Computed values

We ran harmonic transition-state theory on r2SCAN+rVV10//rev-vdW-DF2 on the reaction step from RuCl2(CO)3* and Si(CH3)3* to RuCl(CO)3* and SiCl(CH3)3* on the Ru(0001) facet (remark: the same calculation in rev-vdW-DF2 missed its lab check on barriers; an earlier saddle may be higher) and found that its log10 of the forward rate constant in s⁻¹ at 200 °C, per site at unit coverages is -4.7, its log10 of the forward rate constant in s⁻¹ at 300 °C, per site at unit coverages is -1.8, its log10 of the forward rate constant in s⁻¹ at 400 °C, per site at unit coverages is 0.3 and its log10(k_rev/s⁻¹) at 300 °C, per site at unit coverages is 2.4. When the reaction Mo(N(CH3)2)3* → Mo(N(CH3)2)2* + N(CH3)2* on Mo(110) is calculated with harmonic transition-state theory on rev-vdW-DF2 (remark: this method missed its lab check on barriers), the log10(k_f/s⁻¹) at 200 °C is 7.4, the log10(k_f/s⁻¹) at 300 °C is 8.4, the log10(k_f/s⁻¹) at 400 °C is 9.0 and the log10(k_rev/s⁻¹) at 300 °C, per site at unit coverages is 1.1. We ran harmonic transition-state theory on optB88-vdW//rev-vdW-DF2 on the reaction RhCp(CO)2* + O* → Rh(cyclo[CCHCHCHCH])(CO)2* + OH* on Rh(111) (remark: the same calculation in rev-vdW-DF2 missed its lab check on barriers) and found that its log10 of the forward rate constant in s⁻¹ at 200 °C, per site at unit coverages is 2.8, its log10 of the forward rate constant in s⁻¹ at 300 °C, per site at unit coverages is 4.5 and its log10 of the forward rate constant in s⁻¹ at 400 °C, per site at unit coverages is 5.7.